Boltzmann equation in the hybrid HSE06 predicts that rhombohedral Cs1 O6 Sb1 Sc2 (R-3) (temperature: 300) has an orientation-averaged phonon thermal conductivity at 300 K calculated with the HSE06 hybrid functional of 4.64 W m-1 K-1, a κ_L along the lowest-κ direction at 300 K (HSE06, BTE) of 1.15 W m-1 K-1, a κ_L,max/κ_L,min at 300 K (HSE06, BTE) of 5.57, an avg. phonon linewidth/frequency (300 K, BTE, HSE06) of 1.80 % and an off-diagonal share of the lattice thermal conductivity at 300 K in an HSE06 BTE calculation of 4.00 %.